According to DFT (PBEsol), Pd substituting for Co in Nb2Fe3Co (space group R-3m) (1 in 4) has a ΔE_sub of 0.49 eV. At the r2SCAN meta-GGA level, CuK2Rb3AsP (space group No. 160) shows a formation energy of -0.41 eV per atom. According to WC, a neutral Tl antisite on the Sn site in SnCu2Tl2Se4 (space group No. 42) (vs. pure elements, 36 atoms/cell) (remark: doubtful: it includes the strain energy of another functional's geometry) has a formation energy of 0.68 eV. According to v2-sregTM, O incorporated on the N sublattice (site 3 of 5) in V3Nb5C3N5 (space group No. 156) (20% O-doped) has a mean density of states in a window of roughly ±0.4 eV centred on EF of 0.396 states/eV per atom. According to HISS, the (010) Pt2MoSiGe2 surface (space group No. 26) (9.3 Å thick) (remark: doubtful: it includes the strain energy of another functional's geometry) has an E_surf of 2.75 J m-2. At the HSE06+D3 level, a nanosheet of ordered Zr0.75Ti0.25Se2 (space group No. 166) (1-layer) shows a CBM depth below vacuum of 5.18 eV. According to HSEsol, O incorporated on the S sublattice in a sheet of BiSF (14.3% O-doped) (remark: doubtful) has an ionisation energy of 7.60 eV. According to MACE-MPA-0 (machine-learned potential), AlNb4SiC2 (space group No. 187) (remark: without LO-TO splitting) has an ω_max(Γ) of 509 1/cm. According to r2SCAN-L, N substituting for O (6-fold site) in Rb2LaNb2O7Cl (space group P4/mmm) (7.14% N) (remark: doubtful: the cell's symmetry or starting geometry may have kept it from a lower structure) has a theoretical gap between the highest occupied and lowest unoccupied levels of 0.000 eV. According to r2SCAN meta-GGA, the (110) Bi2SnHg surface (space group No. 225) (5.4 Å thick) has an E_surf of 0.15 J m-2. According to PET-OMAD-S (machine-learned potential), PbLi2GeCl6 (space group No. 146) has a G_Hill of 7.57 GPa, a Young's modulus E in the Hill approximation of 19.87 GPa, an elastic constant C11 of 30.59 GPa, an elastic constant C12 of 16.98 GPa, an elastic constant C13 of 10.13 GPa and an elastic constant C33 of 25.15 GPa. At the HISS+SOC level, ZnTaTiC (space group No. 160) shows a mean density of states in a window of roughly ±0.2 eV centred on EF of 0.397 states/eV per atom and a mean Fermi velocity ⟨vF⟩ of 4.316 10⁵ m/s. At the PBEsol+DMFT level, a neutral Ru antisite on the Sb site in CoRuMg2Sb2 (space group No. 15) (24-atom host supercell) shows a maximum long-time d-shell magnetic moment in the paramagnetic phase of 0.574 μ_B and a maximum short-time (τ = 0) d-shell moment of 1.592 μ_B. According to r2SCAN+SOC, the (010) SnPbS2 surface (space group No. 12) (16.4 Å thick) (remark: doubtful: the cells may differ in a second way, such as a distortion that only some of them made, so their differences needn't come from the stated change) has an ionisation energy of 4.51 eV. According to r2SCAN meta-GGA, ScPtIn2 (space group C2/m) has a mean density of states in a window of roughly ±0.4 eV centred on EF of 0.506 states/eV per atom. According to PBEsol+DMFT, Cu3Sr2O5 (space group No. 65) has a theoretical band gap of 0.00 eV. At the r2SCAN meta-GGA level, the (100) Zn2Co5Mn surface (space group No. 139) (10.0 Å thick) shows a WF of 4.71 eV. At the DFT (PBEsol) level, Ag incorporated on the In sublattice in In2ZnZr3 (space group No. 123) (1 out of 18) shows a mean density of states in a window of roughly ±0.4 eV centred on EF of 0.778 states/eV per atom. According to DFT (PBEsol), Pt incorporated on the Ni sublattice in NiRh2YSi2 (space group No. 74) (1 out of 6) has a mean density of states in a window of roughly ±0.4 eV centred on EF of 0.398 states/eV per atom. At the DFT (PBEsol) level, a neutral Mn vacancy in FrMnF3 (space group Pm-3m) (30-atom cell) shows an avg. 1NN radial relaxation around the defect (+ outward, − inward) of 0.377 angstrom and a displacement d_max of the most displaced host atom of 0.441 angstrom. According to DFT (PBEsol), the (101) tetragonal Cr2B surface (9.8 Å thick) has a WF of 4.35 eV. Measurements on Cr2B (phase not stated) find a work function of 2.58 eV (298 K). At the HSE12 level, the neutral Te vacancy (next to 2 Hg and 2 Zn) in Zn3Hg3Se4Te2 (space group No. 8) (36-atom host supercell) shows a theoretical largest spacing between adjacent energy levels near the Fermi level of 1.929 eV and a theoretical gap between the highest occupied and lowest unoccupied levels of 1.929 eV. At the r2SCAN meta-GGA level, the (110) Zr4CN surface (space group No. 109) (10.8 Å thick) shows a mean distance to the closest neighbouring atom of 2.239 angstrom, a vertical distance between the film's topmost and bottommost nuclei of 9.867 angstrom and a shortest interatomic distance of 2.119 angstrom. At the PET-OMat-S (machine-learned potential) level, the (110) Pd2TiSc surface (space group No. 123) (8.9 Å thick) shows an E_surf of 1.17 J m-2. According to DFT (PBEsol), a neutral Sn vacancy in ZrSnS3Se (space group Imm2) (24-atom cell, from the pure elements) has a formation energy of 2.73 eV. At the HSE06 hybrid DFT level, Li substituting for Ag in Au3Ag (space group Cmmm) (1 in 8) shows a ΔE_sub of -1.03 eV. According to DFT (PBEsol), ordered Hf2.5Zr1.5N (space group No. 15) has a mean density of states in a window of roughly ±0.4 eV centred on EF of 0.862 states/eV per atom. According to TASK, P incorporated on the Si sublattice (site 2 of 5) in Ti2Si5C7 (space group No. 160) (20% P-doped) (remark: doubtful: the moment doesn't fit the electron count, so bands are partly filled on this k-mesh) has a net spin magnetic moment per cell of 0.852 μ_B and a maximum atom-resolved spin moment of 0.487 μ_B. According to r2SCAN meta-GGA, a neutral Si self-interstitial in La6SiP2S3 (space group No. 12) (36-atom host supercell) has a mean density of states in a window of roughly ±0.4 eV centred on EF of 0.367 states/eV per atom. At the DFT (PBEsol) level, the (0001) Zn3Ta surface (space group No. 194) (15.5 Å thick) shows a mean density of states in a window of roughly ±0.2 eV centred on EF of 0.574 states/eV per atom. At the HSE06 hybrid DFT level, the (110) GaPdY2 surface (space group No. 225) (7.4 Å thick) (remark: doubtful: it includes the strain energy of another functional's geometry) shows an E_surf of 1.07 J m-2. At the DFT (PBEsol) level, a (110) film of Ti4CuZn (about 10 Å thick, with Ni for the outermost Cu) shows a theoretical band gap of 0.00 eV.